Simulation summary

1. Σ19 (331)[1-10] symmetric tilt grain boundary in fcc Au: DFT-r2SCAN shortest Au-Au contact 2.75 Å